First-principles data

vacuum-separated Hf0.5Zr0.5O2 (100) slab containing 6 cation layers and constructed from the monoclinic structure (space group P21/c), alternating Hf and Zr planes, 1 O replaced by NH per 27 Å² cell on each surface by PBEsol on r2SCAN+rVV10 geometries (remark: not checked against measurements; sensitive to the arrangement of H) → magnitude of the vacuum-level step across the film 0.02 eV
8-cation-layer unsupported (100) slab of anatase TiO2 (space group I41/amd), 2×1 supercell, 4 HF adsorbed on each surface per 72 Å² cell by LDA on r2SCAN+rVV10 geometries (remark: not checked against measurements; sensitive to the arrangement of H) → magnitude of the vacuum-level step across the film 0.00 eV
(111) slab in vacuum with 5 cation layers cleaved from bulk cubic HfO2 (space group P-43m), adsorbate density 2 H2O/44 Å² on each face by PBEsol on r2SCAN+rVV10 geometries (remark: not checked against measurements; the film left that phase as it relaxed, and what it became depends on the search; sensitive to the arrangement of H) → magnitude of the vacuum-level step across the film 1.02 eV
slab model of the antipolar orthorhombic Pbca ZrO2 (100) surface (free-standing, 6 cation layers), planes indexed using lattice constants 10.1, 5.3, 5.1 Å, after adsorption of 2 HF on each face of the 27 Å² cell by r2SCAN on r2SCAN+rVV10 geometries (remark: not checked against measurements; sensitive to the arrangement of H) → magnitude of the vacuum-level step across the film 0.00 eV
c-CeO2(100) (fluorite, Fm-3m, free-standing slab, 6 cation layers), adsorbate density 1 NH3/29 Å² on each face by LDA on r2SCAN+rVV10 geometries (remark: not checked against measurements; sensitive to the arrangement of H) → magnitude of the vacuum-level step across the film 0.00 eV